scalar-relativistic r²SCAN run on an isolated pair of neutral Br and Sb atoms, lowest electronic state found finished: HOMO energy at 0.3 Å = -3.93 eV, HOMO energy at 0.35 Å = -2.47 eV, HOMO energy at 0.4 Å = -2.08 eV, HOMO energy at 0.45 Å = -3.43 eV, HOMO energy at 0.5 Å = -3.92 eV, HOMO energy at 0.6 Å = -3.34 eV
PBE0-D3(BJ) run on gaseous Si(NMe2)3(acac), acac: acetylacetonato finished: total dipole moment = 4.45 D, orbital energy of the HOMO = -6.39 eV, calculated E_LUMO − E_HOMO = 5.47 eV, zero-point vibrational energy = 951.5 kJ mol⁻¹, absolute entropy at 298 K (standard state) = 666 J/(mol K), harmonic frequency of the mode with the highest IR intensity = 1648 cm-1
rev-vdW-DF2 run on Si-terminated PtSi(011) slab (axes b < a < c) carrying adsorbed CH2OH finished: smallest bond length between C of the adsorbate and Si of the surface = 1.93 Å, longest carbon-hydrogen bond length in the adsorbate = 1.11 Å, d_C–O of the adsorbed species = 1.42 Å, d_O–H of the adsorbed species = 0.98 Å
PBEsol at r²SCAN's lattice run on HfSiO4 (I41/amd), vacancy of O next to interstitial H, charge -3, C1 symmetry finished: hydrogen–silicon bond distance in the defect center = 1.769 Å
transition-state theory on rev-vdW-DF2//r²SCAN+rVV10 run on bare W(110), reaction HfCpCl3 → C5H4Cl3Hf* + H* (by C-H scission; HfCpCl3 = trichloro(cyclopentadienyl)hafnium), 1.13 nm² cell, gas at 10 Pa (remark: this method missed its lab check on sticking probabilities; a lower path may exist; the adsorbed molecule has a nearly broken bond; with estimated vibrations) finished: log₁₀ of the net reaction rate per surface site (s⁻¹) at 150 °C, side reactions ignored = 4.1, log₁₀ of the net reaction rate per surface site (s⁻¹) at 250 °C, side reactions ignored = 4.1, log₁₀ of the net reaction rate per surface site (s⁻¹) at 350 °C, side reactions ignored = 4.1, log₁₀ of the net reaction rate per surface site (s⁻¹) at 450 °C, side reactions ignored = 4.0
PBEsol on HSE06 geometries run on α-quartz SiO2 (P3221), C on O's site next to Ge on Si's site, charge 0, spin 1, about C1 symmetry, nucleus: Si with 3 O at 1.60 to 1.62 Å and 1 C at 1.79 Å, 1.79 Å from the atom with the most spin finished: Voronoi atomic spin population ρ = 0.047 electrons
optB88-vdW//rev-vdW-DF2 run on AlH(CH2CHCH2)* → Al(CH2CHCH2)* + H* on Al/Ni-terminated NiAl(110) (remark: the same calculation in rev-vdW-DF2 missed its lab check) finished: forward barrier E_a,fwd, referenced to the adsorbed reactant = 0.11 eV
LC-ωPBE-D3(BJ)/SMD//B3LYP-D4 run on wet-chemical Si-Ge bond oxidation in SiGe (SiH2(GeH3)-GeH3 cluster) by aqueous H2O2 containing HF, 3 more explicit waters, c(etchant) = 1 mol/L, etchant preassembled, oxidation in one step (remark: this method missed its lab check) finished: Gibbs energy change ΔG for forming the prereaction complex from the separated reactants at 25 °C = 23.0 kJ mol⁻¹, Gibbs energy of the transition state relative to the separated reactants (Si-O forms, Ge-O forms, Si-Ge breaks, O-O breaks and 4 H transfers, 25 °C) = 153.3 kJ/mol, Gibbs free energy of the product complex relative to the separated reactants at 25 °C = -401.5 kJ mol⁻¹